First-principles data

| Formula | System | Theory | Remark | Result |
|---|---|---|---|---|
| HfCl4 adsorbed on Si(111), with one F on each top Si atom | coverage 0.87 per nm², intact | RPBE-D3//r2SCAN+rVV10 | not checked against measurements; an idealized termination; at best metastable, as a reacted form is lower in r2SCAN+rVV10 | energy of adsorption, negative when adsorption is favorable -0.27 eV |
| HCl adsorbed on Cl-precovered Ru(0001) with 7.9 Cl atoms per nm² | slab cell with a surface area of 1.02 nm² | r2SCAN+rVV10//rev-vdW-DF2 | the same calculation in rev-vdW-DF2 missed its lab check on clean surfaces | Ead (negative = bound) -0.17 eV |
| SiH2(NHtBu)2 adsorbed on β-Si3N4(0001) with 6.0 OH and 6.0 NH per nm² | coverage 0.67 per nm², intact | HSE06-D3//r2SCAN+rVV10 | not checked against measurements; the surface is metastable, as it has a lower form | energy of adsorption, negative when adsorption is favorable -0.98 eV |
| tBuCOOH adsorbed on amorphous SiO2 with 4.1 OH per nm² | coverage 0.69 per nm², intact | HSE06-D3//r2SCAN+rVV10 | the same calculation in r2SCAN+rVV10 missed its lab check; one small patch, and a learned potential made the glass; the surface is metastable, as it has a lower form | energy of adsorption, negative when adsorption is favorable -1.36 eV |
| atomic Cl adsorbed on bare Ir(111) | coverage 0.98 per nm² | r2SCAN+rVV10 | this method missed its lab check | energy of adsorption, negative when adsorption is favorable -3.26 eV; adsorption energy referenced to half a gas-phase Cl₂ molecule -1.95 eV |
| BuOH adsorbed on hydroxylated α-Al2O3(0001), with 15.3 bridging OH per nm² | coverage 0.73 × 10¹⁴ cm⁻², molecular state | r2SCAN+rVV10 | not checked against measurements | energy of adsorption, negative when adsorption is favorable -0.96 eV |
| SiMe3(NHSiMe3) adsorbed on TiN(111), with a full layer of NH in the places of the next N | coverage 0.68 × 10¹⁴ cm⁻², molecular state | vdW-DF2 | not checked against measurements; an idealized termination | energy of adsorption, negative when adsorption is favorable -0.63 eV |
| (2,4-dimethylpentadienyl)(ethylcyclopentadienyl)ruthenium adsorbed on hydroxylated monoclinic ZrO2(-111), with 4.5 bridging OH per nm² | coverage 0.75 × 10¹⁴ cm⁻², molecular state | r2SCAN+rVV10 | not checked against measurements | energy of adsorption, negative when adsorption is favorable -1.04 eV |